Simulation summary

Compound & Symmetry & System & Method & Remark & Result \\
\hline
orthorhombic Ag1 Cu1 Ga3 Ni3 & No. 25 & (100) biaxial strain, ε = -0.75% & PBEsol & - & density of states within about 0.2 eV of the Fermi level 0.480 states/eV per atom; energy relative to the unstrained cell 0.946 meV/atom; mean in-plane stress, positive in tension -1.516 GPa \\
rhombohedral Ba2 La1 O6 Ta1 & No. 148 & (11-20) biaxial strain, ε = -1.5% & HSE06 & doubtful: two programs disagree under PBEsol & mean electron effective mass 0.74 electron masses \\
monoclinic Hg1 Mn1 S1 Se1 & No. 8 & - & N12 & - & net magnetic moment 1.25 μB per atom \\
cubic Ag1 Al2 Ni1 & No. 225 & - & HSE06 & - & calculated band gap 0.00 eV \\
rhombohedral Se3 Sn1 Te1 Zn3 & No. 160 & - & PBEsol & - & volume 26.8 Å³ per atom \\
monoclinic C5 Os1 Se5 & No. 15 & cell parameters taken from C5FeSe5 & GW (G₀W₀@r2SCAN) & - & calculated smallest direct gap 2.202 eV \\
trigonal Ba1 O6 Pt1 Te1 & No. 149 & - & r2SCAN & - & shear modulus (Hill average) 40.33 GPa; Young's modulus (Hill average) 107.0 GPa; elastic constant C11 200.5 GPa; elastic constant C12 110.0 GPa; elastic constant C13 60.56 GPa \\
TaRe2S3Se3 & Cm & - & N12 & - & density of states within about 0.2 eV of the Fermi level 0.438 states/eV per atom \\
trigonal Ge2 Pb1 Se2 Te1 & No. 156 & - & r2SCAN & - & mean electron effective mass 0.22 electron masses \\
tetragonal Co1 Ge2 Ni2 Ti1 & No. 99 & - & r2SCAN & doubtful: two programs disagree under PBEsol & net magnetic moment 0.50 μB per atom \\
trigonal Cr1 Cs1 O8 S2 & No. 147 & - & PBEsol & - & elastic constant C44 23.45 GPa; largest spin moment on one atom 2.766 μB; magnetocrystalline anisotropy (positive for an easy axis) 0.003 meV/atom; magnetocrystalline anisotropy per volume (positive for an easy axis) 0.033 MJ/m³; orbital moment of the most magnetic element -0.040 μB; Poisson's ratio (Hill average) 0.188 \\
C11H12FIN4O3 & P1 & - & r2SCAN+rVV10 & - & mean electron effective mass 1.83 electron masses \\
orthorhombic Al1 Co5 Mo1 Pt1 & No. 38 & - & MACE-MPA-0 (machine-learned potential) & - & formation energy -0.15 eV per atom \\
cubic Cu1 Mo1 Pd1 Pt1 & No. 216 & cell parameters taken from CoPtPdCu & r2SCAN & - & density of states within about 0.2 eV of the Fermi level 0.965 states/eV per atom; mean Fermi velocity 2.623 10⁵ m/s \\
cubic Mg1 Te4 Zn3 & No. 215 & - & PBEsol & - & hole mass (harmonic mean over directions) 0.226 m_e; shear modulus (Hill average) 19.43 GPa; Young's modulus (Hill average) 51.12 GPa; elastic constant C11 63.03 GPa; elastic constant C12 37.59 GPa \\
C22H12S4 & P-1 & at 4 GPa & RS-DDH & - & calculated smallest direct gap 2.484 eV \\
monoclinic Al1 Ga1 Te2 & No. 8 & (001) biaxial strain, ε = -3% & HSE06+D3 & - & calculated band gap 1.64 eV \\
orthorhombic Co1 Ga2 Ti1 & No. 63 & - & PET-OMat-S (machine-learned potential) & - & bulk modulus 130 GPa \\
cubic Cl6 Cs2 Na1 Ti1 & No. 225 & at 6 GPa & PBEsol & - & spin polarisation near the Fermi level 100 %; largest spin moment on one atom 0.795 μB \\
orthorhombic Ag8 In5 Ni1 & No. 38 & - & PBEsol & - & volume 18.0 Å³ per atom \\
monoclinic Ba2 Bi1 Nb1 O6 & No. 12 & - & LDA & - & volume 15.1 Å³ per atom \\
monoclinic Ge3 O8 Pb1 & No. 12 & +0.8% [010] uniaxial strain & PBEsol & doubtful: the gap is so narrow that the bands may be inverted & mean electron effective mass 0.15 electron masses \\
cubic Hg3 Pb1 S4 & No. 215 & - & PBEsol & - & elastic constant C44 7.78 GPa; Poisson's ratio (Hill average) 0.435; longitudinal speed of sound in a polycrystal 2.978 km/s; transverse speed of sound in a polycrystal 1.011 km/s; elastic Debye temperature 113.3 K \\
orthorhombic Be1 Cu2 Pb1 Te4 & No. 40 & - & PBEsol & - & formation energy -0.09 eV per atom \\